Calculated properties

[r2SCAN+rVV10 with HSE06 band edges] hexagonal WC (11-20)/rhombohedral Fe2O3 (01-12) (remark: this method failed a lab check: a barrier's change between two metals on one substrate): ΦBn = 1.05 eV, ΦBp = 2.40 eV